Simulation summary

## P42/nmc-phase HfO2 whose cation sites are 6.25% Al and whose O sites are 1.56% vacant, the vacancies compensating the dopant, 0 GPa, Hf30Al2O63 quasirandom supercell, single configuration
HSE06 results
remark: the same calculation in r2SCAN+rVV10 missed its lab check; the tetragonal cell is distorted, and is tetragonal only on average
average low-frequency dielectric constant at constant strain: 29.0
smallest principal component of the clamped static dielectric tensor: 21.3
ε2^S (static, ε1^S ≤ ε2^S ≤ ε3^S, principal values): 30.7
largest eigenvalue of the static dielectric tensor at fixed strain: 34.8